PBEsol run on interstitial F at the (101)[010] symmetric tilt grain boundary in θ-CuAl2, one solute atom per 0.92 nm² (remark: not checked against measurements; a lower structure of the clean boundary exists) finished: segregation energy for the energetically preferred site, interstitial solute in bulk CuAl2 as reference (negative = stable segregation) = -0.48 eV
r²SCAN-D4//ωB97X-D3(BJ) run on gas-phase dissociation Ru(C6H6)(cod) → Ru(cod) + C6H6, cod: 1,5-cyclooctadiene (remark: not checked against measurements) finished: bond dissociation energy D_0 = 2.45 eV
optB88-vdW//rev-vdW-DF2 run on dissociation of adsorbed NHN into adsorbed NH and N on Ru(10-15) (remark: the same calculation in rev-vdW-DF2 missed its lab check) finished: reaction barrier measured from the adsorbed reactant = 0.29 eV
PW6B95-D3(BJ)//ωB97X-D3(BJ) run on pre-reaction adduct in the vapor-phase ligand substitution ZrCl4 + SiH3N(CH3)2 → Zr(N(CH3)2)Cl3 + SiH3Cl, total electron spin 0 (remark: not checked against measurements) finished: enthalpy relative to the separated reactants at 298 K = -72.8 kJ mol⁻¹
r²SCAN+rVV10 run on methylated amorphous SiO2 (a model of SiOCH), with 2.8 Si-CH3 and 1.4 OH per nm², reaction OH* + CF3COOH → O2CCF3* + H2O, 1.45 nm² cell (remark: not checked against measurements; one patch of a glass that a learned potential made; the slab may have a lower form) finished: adsorbed-product state energy with respect to the isolated reactants = -0.42 eV, reaction energy from the separated reactants to the separated products = -0.03 eV, byproduct desorption energy, E_des = 0.40 eV
LAK on r²SCAN geometries run on In-Ga-Zn oxide (amorphous, 2:2:1 metal atomic ratio), H atom (of a hydroxyl; nearest O at 0.991 and 1.85 Å; its O has Ga at 1.88 Å (which has 4 O), Ga at 1.96 Å (4 O)) at interstitial H (charge +1; as a hydroxyl; nearest metals Ga at 2.4 Å, Ga at 2.4 Å, In at 2.9 Å, In at 3.1 Å and Ga at 3.1 Å) (remark: such values missed their lab check, which had only other elements; a learned potential made the glass) finished: electric quadrupole coupling constant C_Q of the ²H nucleus = 0.216 MHz, electric field gradient asymmetry parameter = 0.10
r²SCAN + Boltzmann transport with a constant mean free path run on Hf2Si (dihafnium silicide) (I4/mcm, tetragonal), r²SCAN geometry (remark: not checked against measurements) finished: transverse ordinary magnetoresistance Δρ/ρ0 (three-axis mean, B × mean free path = 100 T·nm) = 2.4 %, transverse ordinary magnetoresistance Δρ/ρ0 (three-axis mean, B × mean free path = 1000 T·nm) = 63 %, orbital contribution to the longitudinal magnetoresistance at Bλ = 100 T nm, averaged over x, y and z = 0.86 %, orbital contribution to the longitudinal magnetoresistance at Bλ = 1000 T nm, averaged over x, y and z = 15 %
HSE06 (partly with r²SCAN force constants) + T-matrix and Boltzmann transport run on 3C-carborundum, tungsten atom occupying a carbon lattice site (W_C), defect charge +4, off-center W resembling an interstitial next to a vacancy, scattering by free carriers excluded, 1e20 defects per cm³ (remark: the same calculation in r2SCAN missed its lab check on dopants that give free carriers; may not be converged in the phonon mesh) finished: κL (300 K, defect mass perturbation only) = 171 W/m·K